crystal & space group & case & theory & lowest optical phonon at the zone centre (negative if imaginary) [cm⁻¹] \\
\hline
SnGe & P6$_3$mc, hexagonal & under biaxial strain of +2.4% in the (11$\bar{2}$0) plane, other dimensions fixed & PBE & 41.01 \\